Simulation summary

Formula, Space group, Theory, Remark, Formation energy [eV/atom]
Ga3InNAs3, Pmm2, PET-OMat-S (machine-learned potential), -, -0.1
Sn2InPtBa, "Imm2, no. 44", r2SCAN+SOC, -, -0.7
SnCs2TeO6, "R3, no. 146", r2SCAN+D3(BJ), doubtful: it includes the strain energy of another functional's geometry, -1.6
LuAuO2, P63/mmc, LDA, -, -2.5
ZrGeO4, Cmmm, GAM, -, -2.1
HfTiZrN3, "Imm2, no. 44", HSE06, -, -1.8
ordered Zn0.5Cd0.5AlCl4, "P1, no. 1", r2SCAN+D3(BJ), -, -1.6
AlCuIrTa, "F-43m, no. 216", LDA, -, -0.5
ordered Hg0.25Zn0.75S0.75Se0.25, "R3m, no. 160", HSE06, -, -0.8
NiRu, "P3m1, no. 156", PBEsol, -, 0.2
MgBaCs2I2Br4, "I4/mmm, no. 139", SG4, doubtful: it includes the strain energy of another functional's geometry, -1.7
Au2BaO2, "I41/amd, no. 141", PBEsol, -, -1.1
In5N3As2, "R-3m, no. 166", PET-OMat-S (machine-learned potential), -, 0.3
TaNa3Se4, "I-42m, no. 121", WC, doubtful: it includes the strain energy of another functional's geometry, -0.9
SrZn2SnGe, I4mm, PBEsol, -, -0.4
ordered CsK0.5Rb0.5Te, "P-4m2, no. 115", MACE-MPA-0 (machine-learned potential), -, -1.0